DFT results

| Formula | Space group | Case | Theory | Remark | Result |
|---|---|---|---|---|---|
| Ta2NbP | No. 63 | - | DFT-PBEsol | - | compression modulus 226 GPa |
| Hf3PtS4Te4 | No. 10 | nanosheet, 1 monolayer | DFT (LDA) | - | calculated energy gap 0.00 eV |
| CoPS | P21/c | (010) surface, 13.4 Å film | r2SCAN+rVV10 | - | ionization potential 5.16 eV |
| Sr2ScRuO6 | No. 148 | Sc(Sr)^{×}, 30-atom host supercell | DFT-r2SCAN | not the ground state | average nearest-neighbor outward relaxation at the defect site -0.019 Å; max. displacement of host atoms 0.462 Å |